First-principles data

| crystal | space group | case | theory | remark | result |
|---|---|---|---|---|---|
| low-density non-crystalline InGaZnO4 (mass density 4.75 g/cm³) | - | O atom (bonded to 1 In and 2 Ga; 3.20 Å from the defect) at interstitial H (charge -1; as H on metal; nearest metals Ga at 1.5 Å, In at 3.0 Å, Ga at 3.2 Å, Ga at 3.4 Å and Ga at 3.5 Å) | DFT (r2SCAN) | such values missed their lab check; a learned potential made the glass; usually not the lowest form at this charge | NQCC C_Q for ¹⁷O 5.01 MHz; EFG tensor asymmetry 0.83 |
| one Pt adatom on free-standing monolayer 1H-MoS2 with one Mo replaced by Re | - | - | HSE06+rVV10 on r2SCAN+rVV10 geometries | not checked against measurements; the top is a crossing of two electronic states | activation energy for penetration of the sheet from the site where it lands 3.19 eV |
| O at an interstitial site in amorphous In-Zn oxide (In:Zn = 1:5 at. ratio) | - | at a site where it rests at charge 0 as a peroxide ion, with O bonded to In at 2.19 Å, Zn at 2.32 Å, and O bonded to Zn at 1.99 Å, Zn at 2.02 Å, In at 2.34 Å, Fermi level at the conduction band minimum, against ½O2 | DFT (r2SCAN) | a learned potential made the glass; not checked against measurements, and a related check on crystals missed; a single hole may be bound too weakly; one site in one model | energy required to form the defect in charge state -1 -0.45 eV |
| gas-phase reaction SiH3(NSi2H6) → SiH2(NSi2H6) + H | - | NSi2H6: disilylamido | a collision-limit estimate on PBE0-D3(BJ) | not checked against measurements | maximum possible log10 k∞ at 200 °C, k∞ in s⁻¹ -22.4; maximum possible log10 k∞ at 300 °C, k∞ in s⁻¹ -15.4; maximum possible log10 k∞ at 400 °C, k∞ in s⁻¹ -10.5 |
| HBr(ads) on clean Pt(111) | - | coverage 0.94 per nm², reacted: split into Br (on Pt) and H (on Pt), 1 Br-H bond opened | r2SCAN+rVV10 | this method missed its lab check | reaction energy for chemisorption from the gas, with reaction at the surface (negative = exothermic) -1.81 eV |
| a-InGaZnO (In:Ga:Zn = 2:2:1) | - | In atom (bonded to 5 O; to 4 O without the defect; 3.89 Å from the defect) at interstitial H (charge -1; as H on metal; nearest metals Ga at 1.5 Å, Ga at 2.5 Å, In at 2.6 Å, In at 3.0 Å and In at 3.1 Å) | HSE06 on r2SCAN geometries | such values missed their lab check, which had only other elements; a learned potential made the glass; usually not the lowest form at this charge; includes a lasting rearrangement of the glass | C_Q(¹¹⁵In) -239 MHz |
| PtAl2 | Fm-3m | interstitial Pt | PBEsol + dilute-defect thermodynamics | not checked against measurements | effective energy of formation of the defect at low temperature, stoichiometric crystal 0.40 eV |
| bare C54-TiSi2(001) | - | reaction MoO2Cl2 → MoO2Cl* + Cl*, 1.57 nm² cell | RPBE//r2SCAN+rVV10 | not checked against measurements; other bonds change too; the slab has a lower form | E(adsorbed products) − E(separated reactants) -3.69 eV |
| breakdown of Ru(CH3)(CO)2 already adsorbed on ruthenium (0001) into Ru(CH3)(CO)* and CO* | - | - | harmonic transition-state theory on RPBE//rev-vdW-DF2 | - | log10 of the forward rate constant in s⁻¹ at 200 °C 11.8; log10 of the forward rate constant in s⁻¹ at 300 °C 12.0; log10 of the forward rate constant in s⁻¹ at 400 °C 12.2; log10 k_b (s⁻¹ per site, unit coverages) at 300 °C 5.6 |
| reaction Cr(CO)6(g) + e⁻ → Cr(CO)5⁺(g) + CO(g) + 2e⁻ | - | - | ωB97M-V//ωB97X-D3(BJ) | far from the other functionals; the double hybrid and the other functionals disagree; may be wrong, to judge by measurements; a ground state's spin is unsure | thermochemical threshold at 0 K 9.09 eV |
| atomic H adsorbed on Si(111), with one OH on each top Si atom | - | coverage 0.87 per nm² | r2SCAN+rVV10 | an idealized termination; a bond of the surface opens | net Bader charge of the adsorbate -0.69 e; VL shift upon adsorption 0.20 eV; absolute net spin population of the adsorbate from Hirshfeld analysis 0.03 μB |
| ferroelectric Pca21-phase ZrO2 with uncompensated V_O (1.56% of O sites) | - | (001) film at -2% biaxial strain, Zr32O63 cell, single domain, axis 1 the long one and 3 along the polarization as counted from fluorite | DFT (r2SCAN) | not checked against measurements | stiffness matrix element C44 89 GPa; stiffness matrix element C55 97 GPa; stiffness matrix element C66 142 GPa |
| gaseous InMe(NH2) | - | name: amido(methyl)indium | ωB97M-V without VV10//ωB97X-D3(BJ) | not checked against measurements | mean electronic polarisability at zero frequency 10.6 Å^3 |
| F on S's site in free-standing monolayer 1T-ZrS2 | - | - | rev-vdW-DF2 | depends on the cell's size; a lower bound, as the guest's own compounds aren't counted; not checked against measurements | neutral defect formation energy (Zr-rich, F from F2 gas) -4.71 eV; neutral defect formation energy (S-rich, F from F2 gas) -2.36 eV |
| gaseous Ru(allyl)I(CO)2⁻ | - | doublet, anion of: (allyl)dicarbonyliodoruthenium | ωB97X-D3(BJ) | - | center-to-ligand d_min(Ru–C) 1.871 angstrom; center-to-ligand d_max(Ru–C) 2.243 angstrom; R_Ru–I 2.795 angstrom; angle C-Ru-C 96 deg; carbon–ruthenium–iodine angle 93 deg; C-Ru-allyl angle 131 degrees |
| In-Zn-O in the amorphous phase (In:Zn at. ratio 5:1) | - | O atom (bonded to 3 In and 1 Zn; 3.48 Å from the defect) at interstitial H (charge -1; as H on metal; nearest metals In at 1.9 Å, In at 1.9 Å, Zn at 2.8 Å, Zn at 2.9 Å and In at 3.1 Å) | LAK on r2SCAN geometries | such values missed their lab check; a learned potential made the glass; usually not the lowest form at this charge; includes a lasting rearrangement of the glass | NQCC C_Q for ¹⁷O -2.59 MHz |
| Y5Ge3 | P6_3/mcm | r2SCAN structure | r2SCAN + SOC + Boltzmann transport with a constant mean free path | not checked against measurements | orbital MR (B ⊥ I, Bλ = 100 T nm, three-axis average) 2.0 %; orbital MR (B ⊥ I, Bλ = 1000 T nm, three-axis average) 41 %; orbital LMR at B × MFP = 100 T nm (mean of three axes) 0.75 %; orbital LMR at B × MFP = 1000 T nm (mean of three axes) 12 % |
| breaking of the Si-N bond by H2PO4⁻(aq) in SiN_x modeled as the cluster Si(NH2)2F-NHSiH3 | - | 3 further explicit waters, etchant at 1 mol/L, associative path | r2SCAN-D4/SMD//B3LYP-D4 | this method missed its lab check | Gibbs free energy of association of the separated reactants into the reactant complex at 25 °C 9.8 kJ/mol; G(TS1) − G(separated reactants) for Si–O bond formation with H transfer at 25 °C 20.9 kJ/mol; Gibbs free energy of the first intermediate (adduct) relative to the separated reactants at 25 °C -37.3 kJ/mol; G_rel of the 2nd TS (H transfer, 25 °C, reference: reactants at infinite separation) -14.6 kJ/mol; Gibbs energy ΔG of the 2nd intermediate (addition complex) relative to the infinitely separated reactants at 25 °C -19.2 kJ/mol |
| gaseous Mg(iPr)Cl⁻ | - | doublet, anion of: chloro(isopropyl)magnesium | ωB97X-D3(BJ) | - | center–ligand internuclear distance R(Mg–C) 2.160 angstrom; R_Mg–Cl 2.324 angstrom; carbon–magnesium–chlorine angle 113 deg |
| TiSi (titanium monosilicide) | Pnma | freestanding 1.09 nm (010) film, 6 atomic layers | PBEsol on rescaled r2SCAN geometries | this method missed its lab check on elements' work functions | work function Φ 4.01 eV |
| dissociative electron capture by gaseous BH(NH2)2 to give B(NH2)2 + H⁻ | - | - | r2SCAN-D4//ωB97X-D3(BJ) | not checked against measurements | thermochemical threshold at 0 K 3.65 eV |
| PbS (lead sulfide) | Fm-3m | cleavage fracture on (100) planes, cut between atomic planes 2.99 Å apart, with Pb and S outermost on both sides | DFT (r2SCAN) | - | traction at a rigid opening displacement of 0.15 Å 3.00 GPa; traction at a rigid opening displacement of 0.3 Å 4.31 GPa; traction at a rigid opening displacement of 0.45 Å 4.69 GPa; traction at a rigid opening displacement of 0.6 Å 4.54 GPa; traction at a rigid opening displacement of 0.8 Å 3.98 GPa; traction at a rigid opening displacement of 1.05 Å 3.13 GPa |
| PtAl | P213 | free-standing 0.59 nm diameter [111] nanowire, 16 atoms per repeat, as Al8Pt8 | RPBE on rescaled r2SCAN geometries | this method missed its lab check on elements' work functions; partly reconstructed from the ideal cut | work function Φ 4.32 eV |
| dissociation of YOCl into YO and Cl in the gas phase | - | - | r2SCAN-D4//ωB97X-D3(BJ) | not checked against measurements | bond dissociation energy D_0 4.75 eV |
| the bcc Mo(110) / 21.4 O atoms per nm² / bcc Mo(110) junction | - | listed from the bottom up, close-packed rows parallel | DFT (r2SCAN) | an idealized interface; a lower structure may exist | mean Bader net charge q of the O atoms in the interfacial layer -1.14 e; minimum O-Mo internuclear distance 2.00 angstrom |
| reaction 1/2 [RhCl(CO)2]2(g) + 1/2 [AlCl3]2(g) + 2 H2(g) → RhAl(s) + 2 CO(g) + 4 HCl(g) | - | - | RPBE//rev-vdW-DF2 | this method missed its lab check, putting depositions too far uphill | ZPE-uncorrected reaction energy (electronic energies only) 2.89 eV; Gibbs free energy of reaction at 200 °C and 1 bar partial pressure of each gas 0.72 eV; Gibbs free energy of reaction at 300 °C and 1 bar partial pressure of each gas 0.30 eV; Gibbs free energy of reaction at 400 °C and 1 bar partial pressure of each gas -0.12 eV |
| gas-phase reaction SnCl2(PMe3) → SnCl2 + PMe3 | - | - | PBE0-D3(BJ) | - | R(Sn-P_LG) in the reactant, LG = leaving group 2.698 angstrom; total Wiberg-Mayer bond order to the leaving ligand 0.66; relaxed stretching force constant of the bond being broken 75 N/m; sum of Bader atomic charges over the leaving ligand in the reactant 0.25 e; D_e to unrelaxed fragments 143 kJ/mol |
| gaseous iBu | - | name: isobutyl radical | CCSD(T)//ωB97X-D3(BJ) | - | EA (adiabatic) 0.10 eV |
| A15 V3As | - | r2SCAN structure | LAK | - | ρ₀ × λ, isotropic constant electron mean free path 25.3 ×10⁻¹⁶ Ω m² |
| Σ13 (510)[001] symmetric tilt grain boundary in CsCl-type IrAl | - | - | DFT (r2SCAN) | - | shortest Al–Al interatomic distance 2.58 angstrom; minimum Al-Ir internuclear distance 2.47 angstrom; shortest Ir–Ir interatomic distance 2.60 angstrom |
| a-InGaZnO (In:Ga:Zn = 2:3:1) | - | In atom (bonded to 6 O; 3.37 Å from the defect) at interstitial H (charge -1; as a hydroxyl; nearest metals Ga at 2.5 Å, Ga at 2.7 Å, In at 2.8 Å, In at 3.0 Å and Ga at 3.2 Å) | DFT (r2SCAN) | not checked against measurements; a learned potential made the glass; it may ionize in a larger cell; metals trap two of the electrons, and in HSE06 such forms are almost never as stable as charge +1; without the cell's charged background, about 0.2 eV higher per unit of positive charge; with the core hole its sign may differ | initial-state In 1s core-level binding energy shift relative to the In average in the defect-free film -0.37 eV; change in the atom's initial-state In 1s binding energy on introducing the defect -0.26 eV |
| reaction of the F⁻ anion with GeH(OH)2–SiH3 (model compound for SiGe) that cleaves the Ge–Si linkage in water | - | 3 further explicit waters, etchant at 1 mol/L, associative path | DLPNO-CCSD(T)/CBS//B3LYP-D4 plus ωB97M-V/SMD solvation | this method missed its lab check | Gibbs free energy change from the separated reactants to the product complex at 25 °C 13.8 kJ/mol |